First-principles data

At the B2GP-PLYP-D3(BJ)//ωB97X-D3(BJ) level, the gas-phase ion-pair formation e⁻ + YH(OMe)2 → Y(OMe)2⁺ + H⁻ + e⁻ (remark: not checked against measurements) shows a 0 K thermochemical threshold energy of 7.76 eV.

According to PBE0-D3(BJ)//ωB97X-D3(BJ), dissociative electron ionisation of an isolated BF molecule into B⁺, neutral F and 2 outgoing electrons (remark: not checked against measurements) has a 0 K thermochemical threshold energy of 16.32 eV.

At the ωB97M-V//ωB97X-D3(BJ) level, the gas-phase electron-impact dissociative ionization AlFCl₂ + e⁻ → F⁺ + AlCl₂ + 2e⁻ (remark: not checked against measurements) shows a 0 K thermochemical threshold energy of 24.05 eV.

At the PBE0-D3(BJ)//ωB97X-D3(BJ) level, the gas-phase ion-pair formation e⁻ + Zr(NMe2)4 → Zr(NMe2)3⁺ + NMe2⁻ + e⁻ (remark: not checked against measurements) shows a 0 K thermochemical threshold energy of 8.38 eV.

At the CCSD(T)//ωB97X-D3(BJ) level, the gas-phase dissociative electron attachment e⁻ + SiH(NCO) → Si(NCO) + H⁻ (remark: not checked against measurements) shows a 0 K thermochemical threshold energy of 2.40 eV.

According to ωB97M-V//ωB97X-D3(BJ), ion-pair production in the gas phase (e + SbOF₂ → SbOF⁺ + F⁻ + e) (remark: not checked against measurements) has a 0 K thermochemical threshold energy of 10.01 eV.

According to ωB97M-V//ωB97X-D3(BJ), the gas-phase ion-pair formation e⁻ + 4-MeOC6H4NH2 → C6H6NO⁺ (SMILES Nc1ccc([O])cc1) + CH3⁻ + e⁻ (parent molecule: 4-methoxyaniline) (remark: not checked against measurements) has a 0 K thermochemical threshold energy of 9.41 eV.

According to r2SCAN-D4//ωB97X-D3(BJ), the gas-phase dissociative electron attachment e⁻ + WO2(OH)(OtBu) → WO2(OtBu) + OH⁻ (remark: not checked against measurements) has a 0 K thermochemical threshold energy of 3.50 eV.

According to ωB97M-V//ωB97X-D3(BJ), the gas-phase dissociative ionization e⁻ + Zn(allyl)Me → Zn(allyl) + CH3⁺ + 2 e⁻ (remark: not checked against measurements) has a 0 K thermochemical threshold energy of 12.81 eV.

According to PBE0-D3(BJ)//ωB97X-D3(BJ), the gas-phase dissociative ionization e⁻ + InH2Et → InH2⁺ + C2H5 + 2 e⁻ (remark: not checked against measurements) has a 0 K thermochemical threshold energy of 9.08 eV.

According to ωB97M-V//ωB97X-D3(BJ), the gas-phase dissociative electron attachment e⁻ + tBuNH2 → tBu⁻ + NH2 (parent molecule: tert-butylamine) (remark: not checked against measurements) has a 0 K thermochemical threshold energy of 3.73 eV.

According to r2SCAN-D4//ωB97X-D3(BJ), the CrS₂ + S⁻ channel of DEA to gaseous CrS₃ (remark: not checked against measurements) has a 0 K thermochemical threshold energy of 1.37 eV.